Calculated properties

GaAlNP [P1, triclinic], [100] axis strained uniaxially by +2.25% by PET-MAD-S 1.6 (machine-learned potential) (remark: without LO-TO splitting) → maximum zone-center phonon frequency (no LO-TO splitting) 679 cm⁻¹
AlZnBTe4 [I-4, tetragonal] by PBEsol (remark: without LO-TO splitting) → maximum zone-center phonon frequency (no LO-TO splitting) 524 cm⁻¹
CaCdCu [P4/nmm] by MACE-MPA-0 (machine-learned potential) (remark: without LO-TO splitting) → maximum zone-center phonon frequency (no LO-TO splitting) 150 cm⁻¹
RbCs3Br4 [Cmmm, orthorhombic], [001] axis strained uniaxially by +1% by PBEsol (remark: without LO-TO splitting) → maximum zone-center phonon frequency (no LO-TO splitting) 87 cm⁻¹
SnIn2Rh2 [P-3m1, trigonal], -1.5% isotropic strain within the (0001) plane by HSE06 (remark: without LO-TO splitting) → maximum zone-center phonon frequency (no LO-TO splitting) 212 cm⁻¹
Cu2CaP2 [I4/mmm, tetragonal] by r2SCAN (remark: without LO-TO splitting) → maximum zone-center phonon frequency (no LO-TO splitting) 374 cm⁻¹
InGaAl4P2Bi4 [Cm, monoclinic] by r2SCAN (remark: without LO-TO splitting) → maximum zone-center phonon frequency (no LO-TO splitting) 420 cm⁻¹
LuAcTe3 [Cmcm, orthorhombic] by HISS (remark: without LO-TO splitting) → maximum zone-center phonon frequency (no LO-TO splitting) 165 cm⁻¹
Zn6SeTe5 [P3m1, trigonal] by PBEsol (remark: without LO-TO splitting) → maximum zone-center phonon frequency (no LO-TO splitting) 221 cm⁻¹
Rh7V [Fm-3m, cubic] by PBEsol (remark: without LO-TO splitting) → maximum zone-center phonon frequency (no LO-TO splitting) 265 cm⁻¹
Al3Ti4 [P6/mmm, hexagonal] by HISS (remark: without LO-TO splitting) → maximum zone-center phonon frequency (no LO-TO splitting) 509 cm⁻¹
Sc2SbAsO6 [R3m, rhombohedral], +1.6% biaxial strain parallel to (10-10), zero out-of-plane strain by PET-OMat-S+D3(BJ) (machine-learned potential) (remark: without LO-TO splitting) → maximum zone-center phonon frequency (no LO-TO splitting) 721 cm⁻¹